Simulation summary

compound & symmetry & system & theory & remark & ionization energy [eV] & experiment \\
\hline
Ga$_{3}$In$_{2}$As$_{5}$ & R3m, #160 & (11$\bar{2}$0) facet, t$_{film}$ = 4.1 Å & PBE & - & 5.2 & - \\
In$_{2}$PAs & R3m, #160 & (11$\bar{2}$0) facet, t$_{film}$ = 6.3 Å & PBEsol & - & 5.1 & - \\
In4TeS3 & - & sheet & PBEsol & doubtful & 5.6 & - \\
CaC$_{2}$-II & C2/c, #15 & (010) facet, t$_{film}$ = 8.2 Å & PBEsol & - & 5.3 & - \\
wurtzite GaP & - & (11$\bar{2}$0) facet, t$_{film}$ = 7.6 Å & HSE06@PBE & - & 6.0 & GaP (F-43m): ionisation energy 6.05 eV \\
SnTiO$_{4}$ & I$\bar{4}$m2, #119 & (100) facet, t$_{film}$ = 5.8 Å & PBEsol+U & - & 6.4 & - \\
quartz (SiO$_{2}$) & P3$_{2}$21, #154 & (0001) facet, t$_{film}$ = 7.3 Å & PBE & - & 8.5 & SiO2 (amorphous): ionisation energy 9.4 eV \\
MoSeTe & - & 2D sheet & PBEsol & doubtful & 4.9 & - \\
SnCdNa$_{2}$S$_{4}$ & I$\bar{4}$2m, #121 & (001) facet, t$_{film}$ = 13.1 Å & HSE06@PBE & - & 6.9 & - \\
W$_{3}$MoS$_{8}$ & R3m, #160 & 2D sheet, 1L & PBE+D3(BJ) & - & 5.7 & - \\
LuLaO$_{3}$ & - & (11$\bar{2}$0)-oriented film, slab thickness of about 8 Å, indexed in the ordered cell, La atoms nearest the surface replaced with Y & PBE & - & 4.4 & - \\
GaInAlPSb$_{2}$ & C222$_{1}$, #20 & (110) facet, t$_{film}$ = 17.2 Å & r2SCAN+rVV10 & - & 4.7 & - \\
KLuF4 & R-3m & (11-20) surface, 3.9 Å film & PBEsol & doubtful & 7.1 & - \\
Sc$_{2}$Ge$_{2}$Se$_{5}$ & P$\bar{3}$m1, #164 & 2D sheet, 2 ML & HSE06 & - & 6.3 & - \\
AlSb & - & (110)-oriented film, approximately 13 Å thick & PBEsol & - & 4.9 & - \\
Ge$_{5}$S$_{2}$Te$_{3}$ & Cm, #8 & (010) facet, t$_{film}$ = 8.0 Å & PBEsol & - & 4.8 & - \\